Simulation summary

| compound | space group | system | theory | remark | result |
|---|---|---|---|---|---|
| alpha-Al2O3 | R-3c | N on O's site next to N on O's site, charge -1, spin 1/2, about C1 symmetry, nucleus: Al with 2 N at 1.84 to 1.99 Å and 4 O at 1.87 to 2.09 Å, 1.99 Å from the atom with the most spin | PBEsol on HSE06 geometries | the isotropic part lacks core polarization | isotropic ²⁷Al hyperfine coupling a -18.3 MHz; axial ²⁷Al hyperfine coupling b (A∥ = a + 2b) 1.94 MHz |
| CH2CCH2/Pt(111) | - | - | detailed balance with unit sticking on optB88-vdW//rev-vdW-DF2 | the same calculation in rev-vdW-DF2 missed its lab check on binding energies | log10 of the desorption rate constant in s⁻¹ (200 °C) -5.5; log10 of the desorption rate constant in s⁻¹ (300 °C) -1.4; log10 of the desorption rate constant in s⁻¹ (400 °C) 1.4 |
| ferroelectric o-phase (Pca21) Hf0.5Zr0.5O2 (001) layer between two grounded N-terminated VN (111) contacts | - | abrupt monodomain MFM stack, ordered alloy of 8 cation layers, rs-VN strained to the ferroelectric's lattice, P with respect to cubic fluorite | spin-polarized r2SCAN+rVV10 on geometries relaxed without spin | the same calculation in HSE06 missed its lab check; an electrode reconstructed; sensitive to spin | electron barrier (interface that the polarization points away from) 2.08 eV; electron barrier (interface that the polarization points toward) 3.05 eV; hole barrier (interface that the polarization points away from) 2.59 eV; hole barrier (interface that the polarization points toward) 1.62 eV |
| aqueous conversion of [Co(C2H3N3)(H2O)5]³⁺ (octahedral, singlet, ligand bound by 1 ring N, protonated at ring N) to [Co(C2H4N3)(OH)(H2O)4]³⁺ (octahedral, quintet, ligand bound by 1 ring N, protonated at ring N ×2) | - | balanced by liquid water; ligand, in any protonation state: 1,2,4-triazole | ωB97M-V/SMD//B3LYP-D4 with no outer waters | not checked against measurements | standard Gibbs energy change at 25 °C 53.0 kJ/mol |